Computed values

| Compound | Space group | Theory | Remark | Result |
|---|---|---|---|---|
| Sc2CuAg | P4/mmm | vdW-DF-cx | doubtful: it includes the strain energy of another functional's geometry | formation energy from the elements -0.31 eV/atom |
| Mg3CdO4 | Pmm2 | r2SCAN+D3(BJ) | - | calculated band-gap energy 1.59 eV |